DFT results

| crystal | symmetry | case | method | remark | result | experimental value |
|---|---|---|---|---|---|---|
| (100) gallium(II) iodide surface | C2 | 12.4-Å-thick slab | DFT (r2SCAN) | - | calculated lowest direct band-gap energy E_dir 2.793 eV | - |
| YZn2Ga2 | I4/mmm | La incorporated on the Y sublattice (LaY), with 11.1% lanthanum | DFT (r2SCAN) | doubtful: differences from other cells or methods may come from unequal k-meshes, smearings or other settings | electronic density of states near the Fermi level (within about 0.4 eV) 0.254 states/eV per atom | - |
| (101) Ta3IrRh2 surface | P4/mmm | 11.0-Å-thick slab | hybrid DFT (HSE06) | - | E_vac − EF 4.27 eV | - |
| (001) Cu6Zn5Ge surface | P2/m | 6.4-Å-thick slab | DFT (r2SCAN) | - | mean nearest-neighbour (NN) spacing 2.566 angstrom; film thickness measured between the outermost atomic centers 4.707 angstrom; closest atom–atom distance 2.540 angstrom | - |
| MoSi2O6 | C2/c | neutral Cu interstitial, 36-atom cell | DFT-PBEsol | doubtful | net magnetic moment of the simulation cell (spin only) 0.931 μB | - |
| MgIn2Ga | I-4m2 | (110) surface, 4.4 Å film | optB88-vdW | doubtful | electronic density of states near the Fermi level (within about 0.2 eV) 0.488 states/eV per atom | - |
| cobalt phosphoselenide | P2_1/c | Si incorporated on the P sublattice (SiP), sublattice concentration 1/8 | DFT-PBEsol | - | energy of substitution 0.61 eV | - |
| NaBa2RuO6 | Fm-3m | - | hybrid DFT (HSE06) | doubtful: it includes the strain energy of another functional's geometry | ΔHf -1.72 eV atom⁻¹ | - |
| Ca4Ag2InGa | R-3m | - | DFT (r2SCAN) | - | calculated bandgap energy 0.00 eV | - |
| HfTe | P-6m2 | neutral Hf interstitial (Hf_i), simulation box of 36 atoms | DFT-PBEsol | - | electronic density of states near the Fermi level (within about 0.4 eV) 0.371 states/eV per atom | - |
| Cu2SnTe3 | Cm | - | GAM | - | electronic density of states near the Fermi level (within about 0.4 eV) 0.183 states/eV per atom | - |
| In3S4 | I4_1/amd | Au incorporated on the In sublattice (AuIn) (4-fold site), sublattice concentration 1/12 | PET-OMat-S (machine-learned potential) | - | energy of substitution -0.05 eV | - |
| cubic perovskite BaNbO3 | - | Cd incorporated on the Nb sublattice (CdNb), sublattice concentration 1/8 | hybrid DFT (HSE06) | - | electronic density of states near the Fermi level (within about 0.4 eV) 0.147 states/eV per atom | - |
| Mg4Pd3In | P4/mmm | neutral In-on-Pd antisite (InPd) (site 1 of 3), pure-element reservoirs, 32-atom supercell | hybrid DFT (HSE06) | doubtful: it includes the strain energy of another functional's geometry | ΔEf 1.67 eV | - |
| MoTe2 | P63mc | sheet, 1 layer | DFT (LDA) | - | ionisation energy 5.15 eV | MoTe2 (P63/mmc): ionisation energy 4.9 eV ((0001) face, photoemission) |
| Ba4ZnIn2 | I4/mmm | Pb substituting for In, 1 in 8 | r²SCAN+SOC | - | electronic density of states near the Fermi level (within about 0.4 eV) 0.860 states/eV per atom | - |
| B1 aluminium nitride | - | - | DFT-PBEsol | - | hole effective mass mh* harmonically averaged over directions 0.572 m_0 | - |
| (100) Zn2SnSiAs4 surface | I-42m | 8.5-Å-thick slab | HISS | - | calculated bandgap energy 0.80 eV | - |
| BaGeP2 | I-42d | neutral Ge-site vacancy (VGe), pure-element reservoirs, 32-atom supercell | SevenNet-0 (machine-learned potential) | - | ΔEf 1.00 eV | - |
| FeNi5 | P4/mmm | (110) surface, 5.2 Å film | DFT (r2SCAN) | - | mean nearest-neighbour (NN) spacing 2.429 angstrom; film thickness measured between the outermost atomic centers 3.707 angstrom; closest atom–atom distance 2.414 angstrom | - |
| W2Rh3Zn | P4/mmm | neutral W-on-Zn antisite (WZn), pure-element reservoirs, 24-atom supercell | PET-OMat-S (machine-learned potential) | - | ΔEf 1.33 eV | - |
| BaPbCa2Te4 | P4/mmm | - | B3PW91 | doubtful: it includes the strain energy of another functional's geometry | ΔE_mix vs. P4/mmm BaCaTe2 and P4/mmm PbCaTe2 18.17 meV per atom | - |
| (010) Cd2HgZn2S5 surface | Cm | 6.0-Å-thick slab | HSEsol | - | E_vac − E_CBM 3.83 eV | - |
| Cd3SSe2 | P3m1 | neutral Se-site vacancy (VSe) (site 1 of 4), simulation box of 36 atoms | DFT (r2SCAN) | - | average outward relaxation of the first-neighbor shell around the defect -0.499 angstrom; largest displacement of a host atom 0.775 angstrom | - |
| Zr6CN4O | C2 | - | DFT (r2SCAN) | - | mean bond length at the C site for 6-fold coordination 2.260 angstrom; mean bond length at the N site for 6-fold coordination 2.300 angstrom | - |
| (010) scandium sesquitelluride surface | C2/m | 18.2-Å-thick slab | hybrid DFT (HSE06) | - | calculated bandgap energy 0.93 eV | - |
| MgVN2 | R-3m | (10-10) surface, 4.2 Å film | PBEsol+DMFT | - | largest long-lived d-shell local moment in the paramagnetic state 1.289 μB; maximum instantaneous local moment of a d shell 2.038 μB | - |
| (11-20) RbTmO2 surface | R-3m | 3.4-Å-thick slab | DFT (r2SCAN) | - | E_vac − E_CBM 2.22 eV | - |
| InGa3Te2Se2 | Cm | - | HSE06+D3 | - | calculated lowest direct band-gap energy E_dir 0.972 eV | - |
| Ta4Ir | I4/m | - | DFT (r2SCAN) | - | electronic density of states near the Fermi level (within about 0.2 eV) 0.557 states/eV per atom | - |
| (100) lanthanum cobalt phosphide oxide surface | P4/nmm | 9.7-Å-thick slab | DFT-PBEsol | - | electronic density of states near the Fermi level (within about 0.2 eV) 0.298 states/eV per atom; largest on-site spin moment 0.000 μB | - |
| GeS2 | P21/c | - | r²SCAN+D3(BJ) | - | CBM effective mass 0.75 m_0 | - |